First-principles data

When Ba2CrAmO6 (Fm-3m) is calculated with r²SCAN+U, the other spins edge below the valence band top is 0.16 eV and the other spins edge above the conduction band bottom is 1.55 eV.
We ran r2SCAN on YAg₆Al₆ (Immm) and found that its volume is 17.6 Å³/atom.
When RhPtIn₂ (P4/mmm) is calculated with r2SCAN, the interband ε2 (3 eV) is 12 and the interband ε2 (5 eV) is 8.7.
When Li₂HgGa₂I₆ (P-1) is calculated with r²SCAN+rVV10, the quadrupole coupling size (Ga) is 39.0 MHz and the highest NQR line (Ga) is 19.9 MHz.
When ZrNiRuAl (F-43m) is calculated with r2SCAN, the electrons per atom (filled shells, Al 3p) is 2.3 and the band centre from the Fermi level (filled shells, Al 3p) is -3.50 eV.
We ran r2SCAN on La₃Ni₄P₄O₂ (I4/mmm) and found that its wavelength (dip in reflectance) is 580 nm and its reflectance (dip in reflectance) is 28 %.
We ran r²SCAN+U+rVV10 on MnF₅ (Pnma) and found that its mean Bader basin volume (Mn) is 5.9 Å³ and its mean Bader basin volume (F) is 14.2 Å³.
When Sc₂Co₅Zn₅ (Pmmm) is calculated with r2SCAN, the nearest neighbours (Co–Co) is 2.41 Å, the nearest neighbours (Co–Zn) is 2.46 Å and the nearest neighbours (Sc–Zn) is 2.78 Å.
When ThSi (Pnma) is calculated with r2SCAN, the interband ε2 (3 eV) is 15 and the interband ε2 (5 eV) is 8.3.
We ran r2SCAN on CsBe₂ScF₈ (R-3) and found that its volume is 15.5 Å³/atom.
When Pd₂PtCu (Cmmm) is calculated with r2SCAN, the bulk modulus is 203 GPa.
When Sr₂MnSbSe₅ (Cmc2₁) is calculated with r²SCAN+rVV10, the log moment slope with log volume is 0.13 and the hydrostatic bulk modulus is 43.4 GPa.
When Ti₂Ni₂Cu₂InGa (P-4m2) is calculated with r2SCAN, the states at the Fermi level per eV per atom of its element (Ga 4p) is 0.24.
We ran HSE06 on Tl₂CaF₄ (I4/mmm) and found that its calculated least direct gap is 5.09 eV, its calculated band gap with spin-orbit coupling is 4.83 eV and its calculated least direct gap with spin-orbit coupling is 4.89 eV.
We ran r²SCAN+rVV10 on RbKThCl₆ (P-31c) and found that its nearest neighbours (Th–Cl) is 2.69 Å, its nearest neighbours (K–Cl) is 3.11 Å and its nearest neighbours (Rb–Cl) is 3.25 Å.
When Y3ZnIn2 (P4/mmm) is calculated with r2SCAN, the unscreened plasma energy of free electrons is 3.21 eV, the least unscreened plasma energy over polarisations is 2.52 eV, the lowest plasmon is 12.57 eV, the plasmonic quality −ε1/ε2 at 633 nm is 0.00, the sunlight absorbed by an opaque piece is 43 % and the daylight through a 10 nm film is 19 %.
We ran r²SCAN+rVV10 shifted to the HSE06 gap on Fr2NpO3 (Cmc21) and found that its refractive index at 589 nm (along a) is 1.91, its refractive index at 589 nm (along b) is 2.04 and its refractive index at 589 nm (along c) is 2.23.
When C₈H₁₄CaN₄O₈S₂ (P-1) is calculated with r²SCAN+rVV10, the mean Bader charge (Ca) is 1.69 e, the mean Bader charge (C) is 0.85 e, the mean Bader charge (O) is -1.27 e, the mean Bader charge (N) is -1.33 e, the mean Bader charge (H) is 0.51 e and the mean Bader charge (S) is -0.08 e.
We ran r2SCAN on Cu₂HfTe₂S (C2/m) and found that its elastic constant (C44) is 18.6 GPa, its elastic constant (C55) is 30.9 GPa, its elastic constant (C66) is 19.5 GPa, its elastic constant (C15) is 9.7 GPa, its elastic constant (C25) is 7.3 GPa and its elastic constant (C35) is 9.1 GPa.
We ran r2SCAN on SrRu2IrGa4 (R-3m) and found that its absorption of a small sphere in water (400 to 700 nm) is 18 μm²/μm³ and its absorption of a small sphere in water (700 to 1350 nm) is 5.9 μm²/μm³.
We ran r2SCAN on the 119Sn Mössbauer spectrum of Cs₂CdSn (Cmcm) and found that its isomer shift against CaSnO3 or SnO2 (Sn) is 2.08 mm/s, its quadrupole splitting (Sn) is 0.43 mm/s, its field gradient Vzz (Sn) is -4.63 ×10²¹ V/m² and its field gradient's asymmetry (Sn) is 0.83.
We ran r²SCAN+rVV10 on CaTc₂O₈ (P-3m1) and found that its electron effective mass is 2.10 m_e.
We ran r²SCAN+rVV10 shifted to the HSE06 gap on SrLa₂Se₄ (Fd-3m) and found that its onset of direct absorption at 10 per μm is 3.43 eV, its direct absorption at 589 nm is 0.00 per μm and its efficiency of an ideal solar cell 0.5 μm thick by direct absorption is 2.4 %.
We ran r²SCAN+rVV10 on Cs2CeIn2As4 (C2/m) and found that its band centre from the valence band top (filled shells, In 5s) is -5.88 eV, its electrons per atom (filled shells, In 5p) is 1.7, its electrons per atom (filled shells, As 4s) is 1.6, its band centre from the valence band top (filled shells, As 4s) is -9.78 eV, its electrons per atom (filled shells, As 4p) is 3.9 and its band centre from the valence band top (filled shells, As 4p) is -1.69 eV.
We ran r2SCAN on CaNiAgGe2 (I-4m2) and found that its field gradient's asymmetry (Ag) is 0.00, its field gradient Vzz (Ge) is 4.87 ×10²¹ V/m², its field gradient's asymmetry (Ge) is 0.58, its quadrupole coupling size (Ge) is 23.1 MHz and its highest NQR line (Ge) is 3.74 MHz.
When Ni3Zn2Sn2 (R3m) is calculated with r2SCAN, the unscreened plasma energy of free electrons is 5.92 eV, the least unscreened plasma energy over polarisations is 5.23 eV, the lowest plasmon is 14.47 eV, the plasmonic quality −ε1/ε2 at 633 nm is 0.15, the sunlight absorbed by an opaque piece is 39 % and the daylight through a 10 nm film is 37 %.
When K₃La₂SmTe₆ (C2/m) is calculated with r²SCAN+rVV10, the electron mass (along b) is 0.50 m_e, the electron mass (along a) is 0.51 m_e and the electron mass (normal to the ab plane) is 0.69 m_e.
We ran r2SCAN on Mg₅Rh₆Ga (Immm) and found that its bulk modulus is 139 GPa.
When LaRhAsO (P4/nmm) is calculated with r2SCAN, the magnetisation is 0.046 T and the spin polarisation at Fermi level is 39 %.
We ran r2SCAN on SrGeSeO₆ (P312) and found that its hole mass (in the ab plane) is 8.8 m_e and its hole mass (along c) is 6.8 m_e.
We ran r²SCAN+rVV10 on Cs2RbSb2Br9 (P-3m1) and found that its shear modulus is 8.3 GPa, its Young's modulus is 21.2 GPa, its Poisson ratio is 0.28, its density is 4.29 g/cm³, its hydrostatic bulk modulus is 15.8 GPa and its universal anisotropy index is 0.06.
We ran r2SCAN on ZnRuTeO₆ (P4₂nm) and found that its electron density of states mass is 8.8 m_e, its effective density of conduction states at 300 K is 6.6e+20 per cm³, its distance to the next conduction band of its spin is 0.00 eV, its hole mass is 2.3 m_e, its hole density of states mass is 6.9 m_e and its effective density of valence states at 300 K is 4.5e+20 per cm³.